Computed values

With r²SCAN+rVV10, we obtain for an unsupported 8-cation-layer (011) slab cleaved from ferroelectric o-Hf0.5Zr0.5O2 (Pca21) (polar axis c, Hf and Zr in alternate planes, with 3 NH3 taken up on each face per 37 Å² cell) (remark: not checked against measurements) a cation layer 7–8 spacing change vs. bulk (layer 1 at the positive polar face) of -5.3 %.

Calculations on an unsupported 8-cation-layer (101) slab cleaved from ferroelectric o-ZrO2 (Pca21) (polar axis c, with 1 NH3 taken up on each face per 37 Å² cell) with r²SCAN+rVV10 (remark: not checked against measurements; it may have no barrier to the lower form; only metastable) yield a cation layer 7–8 spacing change vs. bulk (layer 1 at the positive polar face) of -8.5 %.

With r²SCAN+rVV10, we obtain for an unsupported 8-cation-layer (001) slab cleaved from ferroelectric o-HfO2 (Pca21) (polar axis c, with 2 H2O taken up on each face and 1 × (H⁺ taken off on the positive face and H⁺ added on the negative face) per 26 Å² cell) (remark: not checked against measurements) a cation layer 7–8 spacing change vs. bulk (layer 1 at the positive polar face) of -0.6 %.